Simulation summary

Hf2GeN in P6_3/mmc | r2SCAN meta-GGA | ΔEf: -1.21 eV atom⁻¹
hafnium niobium carbide (Hf2Nb2C3) in R-3m | r2SCAN meta-GGA | ΔEf: -0.87 eV atom⁻¹